Calculated properties

When germanium incorporated on the aluminum sublattice in wurtzite AlN (net spin 1 μB at charge 0 and 0 μB at charge -1) is calculated with HISS (remark: one charge is never the lowest (negative U); one vibration describes it poorly; such barriers missed their lab check, and real ones can be far lower), the classical barrier for electron capture at charge state 0 (configuration-coordinate diagram) is 0.02 eV, the Marcus barrier for electron capture in charge state 0 is 0.00 eV and the hole capture barrier from Marcus theory (initial charge state -1) is 1.32 eV. We ran RPBE on rescaled PBEsol geometries on the close-packed B-type step (triangular microfacet) on the (111) surface of Ni1 Si2 (fluorite structure, unreconstructed, terrace ending in a whole Si-Ni-Si layer, one layer high, from the vicinal (110) surface with terraces 4.4 Å wide, third lowest-energy edge termination in PBEsol at midway chemical potentials, whose least coordinated atom is Si with 3 neighbours, with 1 more Si atom per period than the crystal and its terraces would have) (remark: such dipoles came out smaller than the few measured ones) and found that its step dipole per period along the edge (positive values lower the work function) is -0.155 D. When iron incorporated on the aluminum sublattice in α-Al2O3 (space group R-3c) (charge -1, spin 2, about C1 symmetry, nucleus: Fe with 6 O at 1.95 to 2.16 Å, part of the defect and with the most spin) is calculated with HSE06 hybrid DFT (remark: transition-metal guests' couplings missed their lab check; the orbital term is left out, and may be large), the isotropic ⁵⁷Fe hyperfine coupling constant A_iso is -20.4 MHz and the b(⁵⁷Fe) in A∥ = a + 2b is 5.83 MHz. We ran r²SCAN ΔSCF on an O atom (bonded to 1 Ti at 1.81 Å and 1 Hf at 1.97 Å with an angle of 122°; 2.5 Å from the defect's centre; 1.9 Å into the monoclinic HfO2(010) from the electrode's outer plane) at interstitial F (2.6 Å into the monoclinic HfO2(010) from the electrode's outer plane) in a stack of monoclinic HfO2(010) between TiN(001) electrodes with 3.7 more O per nm² (remark: atoms' shifts narrowly missed their lab check; one small model of the interface; includes a wider rearrangement of the stack) and found that its O 1s binding energy shift with respect to the same atom without the defect is -0.57 eV. We ran r2SCAN meta-GGA on a Ga atom (bonded to 5 O; 3.71 Å from the defect) at an O vacancy holding one H (charge -1; as H on metal; the missing O was bonded to 3 Ga; nearest metals Ga at 1.7 Å, Ga at 1.8 Å, Ga at 2.5 Å, Ga at 3.0 Å and Ga at 3.7 Å) in am-Ga2O3 (remark: not checked against measurements; a learned potential made the glass; metals trap two of the electrons, and in HSE06 such forms are almost never as stable as charge +1; without the cell's charged background, about 0.2 eV higher per unit of positive charge; with the core hole its sign may differ) and found that its initial-state Ga 1s core-level binding energy shift relative to the Ga average in the defect-free film is 0.00 eV and its Ga 1s BE shift (initial state only, same atom, defective minus pristine) is -0.08 eV. When tetragonal (P42/nmc) ZrO2 with La on 12.5% of the cation sites, Ce on 6.25% of the cation sites and compensating vacancies on 3.12% of the O sites (stress-free, one quasi-random Zr26La4Ce2O62 cell) is calculated with r²SCAN+rVV10 (remark: the tetragonal cell is distorted, and is tetragonal only on average), the volume/cation is 35.26 Å3. When an In atom (bonded to 4 O; 3.56 Å from the defect) at interstitial H (charge -1; as a hydroxyl; nearest metals Zn at 2.4 Å, Zn at 2.5 Å, In at 2.7 Å, Zn at 2.9 Å and Zn at 3.3 Å) in In-Ga-Zn oxide (amorphous, 5:1:6 metal atomic ratio) is calculated with r2SCAN meta-GGA (remark: such values missed their lab check, which had only other elements; a learned potential made the glass; it may ionize in a larger cell; metals trap two of the electrons, and in HSE06 such forms are almost never as stable as charge +1), the ¹¹⁵In nuclear quadrupole coupling constant (C_Q) is 136 MHz and the asymmetry parameter of the nuclear quadrupole interaction is 0.45. We ran PBEsol ΔSCF on r²SCAN+rVV10 geometries on a surface Mg atom (bonded to 5 O; 2.2 Å below the adsorbate-free surface's top heavy atom) beside intact adsorbed TiCl4 on clean MgO(100) slab (coverage 0.71 per nm²) (remark: its lab check passed, but had no case like this; a bond of the surface opens) and found that its ΔBE(Mg 2p3/2) vs. the substrate peak is 0.45 eV.